Calculated properties

PBEsol on HSE06 geometries gives interstitial Fe in monoclinic HfO2 (space group P21/c) (charge +1, spin 3/2, about Ci symmetry, nucleus: O with 4 Hf at 2.17 to 2.27 Å, 2.61 Å from the atom with the most spin, mean of 2 alike) a ¹⁷O Fermi contact term of -6.51 MHz, a uniaxial hyperfine constant b of the oxygen-17 nucleus (A∥ = a + 2b) of -1.81 MHz, a ¹⁷O quadrupole coupling constant of 1.13 MHz and a spin-up minus spin-down electron count in the atom's Voronoi cell of 0.028 electrons.

DD-PBE0 on HSE06 geometries predicts that a complex of an As-for-Si substitution and a Si monovacancy in low quartz (SiO2) (charge 0, spin 1/2, about C1 symmetry, nucleus: O with 2 Si at 1.67 Å, part of the defect, 2.88 Å from the atom with the most spin) has a ¹⁷O Fermi contact term of 0.62 MHz, a uniaxial hyperfine constant b of the oxygen-17 nucleus (A∥ = a + 2b) of -0.33 MHz, a ¹⁷O quadrupole coupling constant of -8.04 MHz and a spin-up minus spin-down electron count in the atom's Voronoi cell of -0.001 electrons.